Calculated properties

Crystal & Symmetry & Case & Method & Result \\
\hline
ScZr4In5(101) slab & P4/mmm & 9.3 Å thick & r2SCAN & mean distance to the closest neighbouring atom 3.016 Å; film thickness (nucleus to nucleus) 8.527 Å; shortest nearest-neighbor distance 2.919 Å \\
Zr3CoAl3Sn2 & P-62m & (10-10) surface, 18.1 Å film & HSEsol & work function Φ 3.79 eV \\